At the r²SCAN level, Hf4ZnC2N [R-3m] shows a volume-specific absorption cross-section σ_abs/V of a small sphere in H₂O (400–700 nm) of 14 μm²/μm³ and a volume-specific absorption cross-section σ_abs/V of a small sphere in H₂O (700–1350 nm) of 6.2 μm²/μm³.
According to r²SCAN, ordered Sr₀.₅Ca₀.₅MgIn [No. 164] has a volume-specific absorption cross-section σ_abs/V of a small sphere in H₂O (400–700 nm) of 21 μm²/μm³ and a volume-specific absorption cross-section σ_abs/V of a small sphere in H₂O (700–1350 nm) of 6.1 μm²/μm³.
At the r²SCAN level, Sc₂Ir₃Si₄ [No. 64] shows a volume-specific absorption cross-section σ_abs/V of a small sphere in H₂O (400–700 nm) of 16 μm²/μm³ and a volume-specific absorption cross-section σ_abs/V of a small sphere in H₂O (700–1350 nm) of 5.4 μm²/μm³.
At the r²SCAN level, Y₃Mg₃CuSn₂ [No. 189] shows a volume-specific absorption cross-section σ_abs/V of a small sphere in H₂O (400–700 nm) of 17 μm²/μm³ and a volume-specific absorption cross-section σ_abs/V of a small sphere in H₂O (700–1350 nm) of 4.7 μm²/μm³.
According to r2SCAN+rVV10, Ta₂IrSe₆ [No. 12] has a volume-specific absorption cross-section σ_abs/V of a small sphere in H₂O (400–700 nm) of 6.9 μm²/μm³ and a volume-specific absorption cross-section σ_abs/V of a small sphere in H₂O (700–1350 nm) of 4.1 μm²/μm³.
According to r²SCAN, copper dialuminide [No. 141] has a volume-specific absorption cross-section σ_abs/V of a small sphere in H₂O (400–700 nm) of 8.1 μm²/μm³ and a volume-specific absorption cross-section σ_abs/V of a small sphere in H₂O (700–1350 nm) of 2.4 μm²/μm³.
At the r²SCAN level, Ba₂Au₃In₄Sb [No. 115] shows a volume-specific absorption cross-section σ_abs/V of a small sphere in H₂O (400–700 nm) of 18 μm²/μm³ and a volume-specific absorption cross-section σ_abs/V of a small sphere in H₂O (700–1350 nm) of 5.5 μm²/μm³.
At the r²SCAN level, CaY₂Rh₂ [No. 127] shows a volume-specific absorption cross-section σ_abs/V of a small sphere in H₂O (400–700 nm) of 16 μm²/μm³ and a volume-specific absorption cross-section σ_abs/V of a small sphere in H₂O (700–1350 nm) of 6.1 μm²/μm³.